DFT-PBEsol gives the Ge_{As} defect in In3AsSb2 in P3m1, No. 156 (1 of 4 replaced) an electronic DOS in a window of about ±0.4 eV centered on the Fermi energy of 0.164 states/eV per atom.

DFT (LDA) gives the neutral V_{Ge} defect (site 2 of 4) in ordered Ge0.8Si0.2 in C2/m, No. 12 (Ge-rich environment, 30 atoms per supercell) (remark: doubtful: it includes the strain energy of another functional's geometry) a defect formation enthalpy ΔHf of 2.68 eV.

DFT-PBEsol gives the Sb_{Ti} defect in Ti3Si3N8 in P-6, No. 174 (1 of 6 replaced) a ΔE_sub of 5.76 eV.

PBE+D3(BJ) predicts that a free-standing 2D crystal of ordered Hf0.5Zr0.5S1.25Se0.75 in Cm, No. 8 (1-layer slab) has an E_vac − E_CBM of 5.24 eV.

DFT (LDA) predicts that the (110) surface of ZnO in F-43m (11.3 Å film) has an E_vac − E_CBM of 5.22 eV. When ZnO (P63mc) is measured, the electron affinity is 4.17 eV (conduction band minimum relative to vacuum).

DFT-PBEsol predicts that Zr5Al2C3 in C2/m, No. 12 has an electronic DOS in a window of about ±0.4 eV centered on the Fermi energy of 0.353 states/eV per atom.

DFT-r2SCAN gives the ordered Mg0.25Zn0.75S0.5Se0.5 (11-20) surface in P3m1, No. 156 (thickness t = 4.0 Å) an ionization energy of 6.41 eV.

DFT-PBEsol predicts that ordered InP0.5As0.5 in Pm, No. 6 has an a of 7.321 Å, a unit-cell edge length b of 4.232 Å, a unit-cell edge length c of 10.36 Å, a crystal density of 5.207 g cm⁻³, a mean NN distance of 2.574 Å and a β (conventional cell) of 90.06 deg.